Calculated properties

With TASK, we obtain for a Ga vacancy with added 3 H near the interface of pseudomorphic Al0.25Ga0.75N on GaN(0001) (4.2 Å into the Al0.25Ga0.75N from interface 1, the Ga face, (0001), of GaN against Al0.25Ga0.75N) (remark: one site in one model; shallow levels aren't counted) a stable charge across the gap of GaN of 0.00 e.